Calculated properties

compound & symmetry & case & theory & theoretical band-gap energy [eV] & measured \\
\hline
Sc5Co2In4 & Pbam & (100) surface, 3.7 Å film & PBEsol & 0.0 & - \\
monoclinic Sn4NiPd(010) surface & P21/c & film thickness 10.4 Å & HSE06 & 0.0 & - \\
hexagonal Ga2PdPtZr2(11-20) surface & P-6m2 & film thickness 4.5 Å & HSE06 & 0.0 & - \\
monoclinic MoNb2ZrB4 & C2/m & - & TASK & 0.0 & - \\
tetragonal CoB(110) surface & I41/amd & film thickness 5.2 Å & SOGGA & 0.0 & bulk CoB (Pnma): band gap 0 eV (a metal, no gap) \\
orthorhombic AlTaB(001) surface & Cmcm & film thickness 6.2 Å & HISS & 0.0 & - \\
triclinic In4MnMgSe5S3 & P1 & - & PBEsol & 0.0 & - \\
rhombohedral BiLuO2(11-20) surface & R-3m & film thickness 3.4 Å & HSEsol & 0.4 & - \\